RPBE ΔSCF on r2SCAN+rVV10 geometries gives a surface Ru atom (bonded to 6 Al and 4 Ru, and to S of the adsorbate; 0.1 Å above the adsorbate-free surface's top heavy atom) beside reacted EtSH (split into C2H5S (on Ru) and H (on Ru)) on pristine RuAl (110) facet (adsorbate coverage of 1.00 per nm²) (remark: its lab check passed, but had no case like this; other products may be lower) a Ru 3d5/2 binding energy shift relative to the substrate peak of 0.30 eV.

PBEsol on r2SCAN geometries gives Sc_Ni at the (112) APB in NiAl (nickel monoaluminide) (space group #221) (rigid-body shift (1/2)[111̄]) (remark: not checked against measurements; the reference site may not be converged; may be too low, as whole planes slid) a ΔE_seg (site adjacent to the fault plane, nearest position, negative = segregation favored) of -1.259 eV.

transition-state theory on r2SCAN+rVV10 predicts that the reaction N-H* + Ru(tmm)(CO)3 → N-Ru(CO)3(tmm·H)* (Ru(tmm)(CO)3 = tricarbonyl(trimethylenemethane)ruthenium) at a full inhibitor layer of hexafluoroacetylacetone (enol) (bound by Hhfac + NH2* → C5HO2F6* + NH3; 1.7 per nm²) on amorphous Si3N4 with 4.3 NH2 and 4.3 NH per nm² (1.16 nm² cell, gas at 10 Pa) (remark: not checked against measurements; from a constrained structure, not a true saddle; its edge-sharing tetrahedra may be unusually reactive; one patch of a glass that a learned potential made; the product can fall back, so it assumes a further step that takes 1 s; the slab has a lower form; with estimated vibrations) has a log10 of the net turnover frequency in s⁻¹ at 150 °C, neglecting competing reactions of -28.4, a log10 of the net turnover frequency in s⁻¹ at 250 °C, neglecting competing reactions of -23.4 and a log10 of the net turnover frequency in s⁻¹ at 350 °C, neglecting competing reactions of -21.5.

r2SCAN+rVV10 predicts that the NH adsorption complex on OH-covered amorphous Al₂O₃, with 7.2 OH groups/nm² (coverage 0.90 per nm², reacted: NH2 (with H from the surface, on O)) (remark: not checked against measurements; one small patch, and a learned potential made the glass; the surface is metastable, as it has a lower form; other products may be lower) has a reactive chemisorption energy, gas-phase reference (negative = exothermic) of -2.12 eV.